First-principles data

Calculations on a 4-atom Co cluster on bare monoclinic WO3(001) (lowest form found, unreacted with the surface) with HSE06+D3(BJ)//r2SCAN+rVV10 (remark: the same calculation in r2SCAN+rVV10 missed its lab check; an atom lies within the surface; the heaped form may be barely stable, or a saddle) yield a binding energy per atom relative to free atoms (positive = bound) of 2.59 eV and an energy to split into supported clusters of 2 and 2 atoms of -0.56 eV.